4H-SiC (space group P63mc), Cl on C's site, 4H polytype, charge +3, C3v symmetry by PBEsol at r2SCAN's lattice -> mean distance from Cl to 4 Si neighbours (for the defect's Cl) 2.296 Å